Simulation summary

NaBiS2 (sodium bismuth disulfide) (#166), (11-20) face, film thickness 4.0 Å
functional: HSE06
ionization potential (IP): 5.38 eV

TiNbBa2O6 (#123), neutral oxygen monovacancy (next to 1 Nb and 1 Ti), 30-atom supercell, elemental reference states
functional: vdW-DF-cx
remark: doubtful: it includes the strain energy of another functional's geometry
E_form: 6.79 eV

SnNbS4 (#10), atomically thin sheet, 2L
functional: PBE+D3(BJ)
DOS within ~0.2 eV of E_F: 0.427 states/eV per atom

Zn2SiO4 (Pbam), (010) surface, 4.7 Å film
functional: PBE
calculated min. direct gap: 1.767 eV
experiment: bulk Zn2SiO4 (willemite, R-3): band gap = 5.4 eV

ordered Al0.4In0.6P0.6Sb0.4 (#8)
functional: PET-MAD-S 1.6 (machine-learned potential)
average volume per atom: 26.8 Å³ per atom

SnSSe (P63mc), sheet, 4 layers
functional: PBE+D3(BJ)
cleavage energy E_cl: 0.36 J m-2

Hf2Si3C5 (P3m1), neutral Hf vacancy (site 1 of 2), 30-atom cell, from the pure elements
functional: r2SCAN
E_form: 8.32 eV

Al3NO3 (#166), neutral nitrogen interstitial, supercell of 28 atoms
functional: SCAN
net spin magnetization integrated over the cell: 1 μB
highest spin magnetic moment among all atomic sites: 0.505 μB

AlBN2 (P3m1), neutral N vacancy (next to 1 B), 36-atom cell, from the pure elements
functional: PBEsol
remark: doubtful
E_form: 4.60 eV

AlIn5N6 (#156), neutral aluminum interstitial, 36-atom supercell, elemental reference states
functional: PBE
remark: doubtful: it includes the strain energy of another functional's geometry
E_form: 2.69 eV

Al5BP6 (P31m)
functional: vdW-DF2
enthalpy of mixing ΔH_mix from the P63mc end members BP and AlP: 78.69 meV atom⁻¹

MgCaH4 (#11)
functional: MACE-MPA-0 (machine-learned potential)
G_VRH: 22.95 GPa
Young's modulus (Voigt–Reuss–Hill average): 58.18 GPa
VRH Poisson's ratio: 0.268
longitudinal sound velocity v_l (polycrystalline): 6.430 km s⁻¹
transverse elastic wave velocity in the polycrystal: 3.622 km s⁻¹
Debye temperature from elastic constants: 542.3 K

β-Sn3N4 (P63/m), (0001) surface, 3.4 Å film
functional: PBEsol
EA: 4.91 eV

rutile VO2 (P42/mnm), (001) surface, 5.4 Å film
functional: WC
DOS within ~0.2 eV of E_F: 0.699 states/eV per atom

WC-type niobium(III) nitride, neutral nitrogen interstitial, (0001) biaxial strain ε = -0.5%, 36-atom cell, Nb-rich limit
functional: r2SCAN
E_form: 6.85 eV

ordered W0.5Mo0.5Te2 (#11)
functional: PBE+rVV10L
DOS within ~0.4 eV of E_F: 0.337 states/eV per atom

rutile tin(IV) oxide (100), film thickness 11.9 Å
functional: PW91
remark: doubtful: it includes the strain energy of another functional's geometry
specific surface energy: 1.10 J m-2

Cd2Zn3S3Se2 (R3m), (11-20) surface, 6.0 Å film
functional: revTPSS
ionization potential (IP): 5.98 eV

fluorite-type strontium dichloride (#225), silver substituting for strontium, 1 in every 8 substituted
functional: r2SCAN
cell length a: 6.943 Å
average distance from the impurity site to the 8 nearest atoms: 2.935 Å
relative change in volume per atom: -2.301 %

NbZr2HfN4 (11-20) (#187), film thickness 6.2 Å
functional: PBEsol
mean nearest-neighbor separation: 2.108 Å
separation of the film's two opposite outermost atomic planes: 4.604 Å
minimum nearest-neighbour distance: 1.999 Å

In2SSe2 (#8), atomically thin sheet, 2L
functional: PET-OMAD-S+D3(BJ) (machine-learned potential)
cleavage energy E_cl: 0.56 J m-2

CrSiTe3 (chromium silicon tritelluride) (#148), atomically thin sheet, 3L
functional: HSE06
remark: doubtful: the step to a band edge, which was taken from another method's bands, may not hold here
EA: 4.53 eV

CsRbClBr (P4/mmm)
functional: LDA
average volume per atom: 38.2 Å³ per atom

SiGe7 (Cmm2), Mn substituting for Ge (site 4 of 4), under -1% of biaxial strain in the (110) plane, 1 in 28
functional: PET-OMat-S (machine-learned potential)
substitution energy: 1.67 eV

NaBiAsBr (R3m), sheet, 1 layer
functional: HSEsol
calculated electronic band gap: 0.87 eV

MgO (magnesium monoxide) (#225), (001) face, film thickness 12.6 Å
functional: PBEsol
EA: 1.55 eV
experiment: MgO (Fm-3m): electron affinity = 1 eV

GeCSi10 (Cm)
functional: r2SCAN
average electron effective mass: 0.31 m₀

Bi2SSeTe (#160)
functional: r2SCAN
average electron effective mass: 0.13 m₀

As2Se3 (P21/c), sheet, 1 layer
functional: HSEsol
EA: 3.61 eV

ZrTi2N3 (I4/mmm)
functional: r2SCAN
remark: doubtful: it includes the strain energy of another functional's geometry
formation energy: -1.88 eV/atom

SnGa4O8 (#12), aluminum substituting for gallium (4-fold site), 1 in every 8 substituted
functional: r²SCAN+rVV10
remark: doubtful: it includes the strain energy of another functional's geometry
substitution energy: -2.99 eV

Zr2N (001) (#136), film thickness 4.9 Å
functional: r2SCAN
WF: 3.35 eV